Si2GeSn (space group R3m, no. 160), Bi(Sn) (site 1 of 2), 1 in 8 / vdW-DF2 (remark: doubtful: it includes the strain energy of another functional's geometry) / energy of substitution: 1.16 eV
LaBiO4 (space group C2/c) / DFT-PBEsol / K_0: 119 GPa
InGaAl4P6 (space group P3m1, no. 156), neutral Al(In), 48-atom cell, from the pure elements / MACE-MPA-0 (machine-learned potential) / energy of formation: -1.09 eV
(0001)-oriented Ni3AuSb8 surface (space group R-3, no. 148), 3.6 Å film / BEEF-vdW (remark: doubtful) / near-Fermi-level density of states (DOS, window half-width ≈ 0.2 eV): 0.511 states/eV per atom
InGa6As4Sb3 (space group P1), neutral Sb-on-As antisite (site 1 of 4), 28-atom cell / DFT (r2SCAN) / average outward displacement of the defect's nearest neighbors: 0.132 angstrom / largest atomic shift in the host crystal: 0.155 angstrom
TiNbAl2 (space group P4/mmm, no. 123), neutral V(Al), 32-atom cell / PBEsol+DMFT / largest long-lived d-shell local moment in the paramagnetic state: 0.183 μB / instantaneous d-shell moment (maximum over sites): 1.732 μB
(100)-oriented Pb3Sn2SeTe4 surface (space group I4/mmm, no. 139), 8.9 Å film / r2SCAN+rVV10 / E_vac − E_VBM: 4.61 eV
Sr2Pd3ZnSi4 (space group C222, no. 21), Ni(Pd) (4-fold site), 1 in 9 / hybrid DFT (HSE06) / near-Fermi-level density of states (DOS, window half-width ≈ 0.4 eV): 0.329 states/eV per atom
KS (space group P-62m, no. 189) / DFT-PBEsol / electron effective mass m*: 0.48 m_e
(11-20)-oriented Ga2Al2P3As surface (space group P3m1, no. 156), 5.8 Å film / hybrid DFT (HSE06) / calculated minimum direct band gap: 1.852 eV
Ir3Co4 (space group P-1), (001) surface, 11.6 Å film / hybrid DFT (HSE06) / calculated electronic band gap: 0.00 eV
CaZnS2 (space group Pmmn) / DFT-PBEsol / theoretical density: 3.696 g/cm³ / mean nearest-neighbour (NN) spacing: 2.553 angstrom / lattice parameter a: 3.726 angstrom / b-axis length: 5.478 angstrom / unit-cell edge length c: 7.466 angstrom / average bond length from S to its 6 closest atoms: 2.675 angstrom
Cs2LiAlH6 (space group Fm-3m, no. 225) / DFT (r2SCAN) / V/N: 15.1 Å³/atom
(001)-oriented Zr2Nb2C3 surface (space group C2/m, no. 12), 5.3 Å film / DFT-PBEsol / WF: 3.69 eV
Ag2ZnAlTe4 (space group I-4, no. 82) / DFT-PBEsol / near-Fermi-level density of states (DOS, window half-width ≈ 0.4 eV): 0.497 states/eV per atom
Y3PbGeSi2 (space group P-1, no. 2) / DFT (r2SCAN) / near-Fermi-level density of states (DOS, window half-width ≈ 0.4 eV): 0.418 states/eV per atom / excess enthalpy over a mechanical mixture of C2/m Y3Ge2Si2 and C2/m Y3Pb2Si2: 20.34 meV atom⁻¹
perovskite YGaO3 (space group Pnma, no. 62), Zn(Ga), 1 in 8 / DFT (r2SCAN) / energy of substitution: 3.09 eV
(111)-oriented L12 TiAl3 surface, 11.4 Å film / BLYP / near-Fermi-level density of states (DOS, window half-width ≈ 0.2 eV): 0.380 states/eV per atom
(11-20)-oriented PbMn2Cl6 surface (space group P-31m, no. 162), 12.9 Å film / HISS / calculated electronic band gap: 4.79 eV
MgH2OCl2 (space group Pnma), Se substituting for Cl (4-fold site), 12.5% Se / hybrid DFT (HSE06) / calculated energy separation between the highest filled and lowest empty states: 0.000 eV
RhAuCu2 (space group P4/mmm, no. 123) / PET-OMAD-S (machine-learned potential) (remark: without LO-TO splitting) / maximum zone-center phonon frequency (no LO-TO splitting): 232 1/cm
Heusler TiPd2Al (space group Fm-3m), (110) surface, 15.3 Å film / SOGGA / near-Fermi-level density of states (DOS, window half-width ≈ 0.2 eV): 0.755 states/eV per atom
Zr3Co2Cu (space group P4/mmm, no. 123) / DFT (r2SCAN) / calculated electronic band gap: 0.00 eV
(100)-oriented LaRhGeO surface (space group P4/nmm, no. 129), 10.3 Å film / DFT (r2SCAN) / mean nearest-neighbour (NN) spacing: 2.355 angstrom / distance between the top and bottom atomic planes of the slab: 8.378 angstrom / smallest interatomic separation: 2.288 angstrom
hexagonal close-packed Pd / PBEsol+DMFT / largest long-lived d-shell local moment in the paramagnetic state: 0.137 μB / instantaneous d-shell moment (maximum over sites): 0.732 μB / quasiparticle mass enhancement 1/Z: 1.294
In7GaSe4S4 (space group P3m1) / HSE06+D3(BJ) / calculated largest gap near E_F: 1.367 eV / calculated energy separation between the highest filled and lowest empty states: 1.367 eV
InO (space group I4/mmm) / SG4 / Voigt–Reuss–Hill shear modulus: 21.67 GPa / Hill Young's modulus E_H: 60.22 GPa / stiffness matrix element C11: 108.3 GPa / stiffness matrix element C12: 104.0 GPa / stiffness matrix element C13: 56.79 GPa / stiffness matrix element C33: 167.4 GPa
Na2CdSiSe4 (space group I-42m, no. 121) / DFT (r2SCAN) / electron effective mass m*: 0.23 m_e
wurtzite BeO (space group P63mc), Se substituting for Be, 1 in 36 / DD-r2SCANH (remark: doubtful) / calculated largest gap near E_F: 5.028 eV; vs observed: undoped BeO (P63mc): band gap 10.6 eV
InAl4PAs4 (space group Imm2, no. 44), neutral P(In), 50-atom cell / MN15 (remark: doubtful) / calculated largest gap near E_F: 1.809 eV
(100)-oriented Ca2LaAu2 surface (space group P4/mbm, no. 127), 11.8 Å film / DFT-PBEsol / E_surf: 0.89 J/m2
CaMnFeSi2 (space group I-4m2), (100) surface, 5.8 Å film / BLYP (remark: doubtful: it includes the strain energy of another functional's geometry) / E_surf: 1.34 J/m2